Calculated properties

Formula	Symmetry	Functional	Formation energy [eV/atom]
CaC₂N₂Se₂	C2/c, No. 15	MACE-MPA-0+D3(BJ) (machine-learned potential)	-0.38